formula	space group	system	functional	remark	energy of formation [eV/atom]	measured
orthorhombic Co5Ge6HfNi	Cmm2	-	PBEsol	-	-0.4	-
tetragonal As2In3Sb	I-4m2	-	PBE	-	-0.2	-
orthorhombic Fe3Nb2Si3Ta	Ima2	-	PBE	-	-0.6	-
trigonal Cd6S3SeTe2	P3m1	-	AM05	doubtful: it includes the strain energy of another functional's geometry	-0.5	-
tetragonal CdO4Sn3	P4mm	-	rVV10	-	-1.3	-
tetragonal CdS2Sn	P4mm	-	r²SCAN+rVV10	-	-0.4	-
trigonal BrGaSb	P-3m1	-	vdW-DF-C09	-	-0.2	-
orthorhombic barium monogermanide (BaGe)	Cmcm	-	r2SCAN	doubtful: it includes the strain energy of another functional's geometry	-0.7	-
CaCu3Ru4O12	Im-3	-	PBEsol	doubtful: it includes the strain energy of another functional's geometry	-1.1	-
tetragonal ordered ZrGe0.5Si0.5S	P-4m2	-	BLYP	-	-1.0	-
monoclinic ordered Zr0.5Ti2.5CN	C2	-	r2SCAN	-	-1.2	-
monoclinic O7Sb2Sn2	P21/c	-	revPBE	doubtful: it includes the strain energy of another functional's geometry	-1.1	-
Er3Co6Sn5	Immm	-	PBE	-	-0.3	-
Mg3SnO	Pm-3m	-	PBE	-	-1.0	-
orthorhombic ordered Na0.5Li0.5TaO3	Amm2	-	WC	doubtful: it includes the strain energy of another functional's geometry	-2.7	-
rock-salt PbSe	Fm-3m	started as Pnma	rev-vdW-DF2	-	-0.6	formation enthalpy -99.5 kJ/mol (298.15 K, recalculated from 473-573 K data, electrochemical cell)